Calculations on Sr4PbTe5 in I4/m with DFT (PBEsol) yield a lowest ω_opt(Γ) (< 0 if imaginary) of 31.41 1/cm, an average high-frequency dielectric constant of 8.040, a n∞ (orientational average) of 2.836 and a birefringence (ne − no) of 0.305.
With PET-OMAD-S (machine-learned potential), we obtain for Mo2AsP in Pmc21 a lowest ω_opt(Γ) (< 0 if imaginary) of 147.4 1/cm.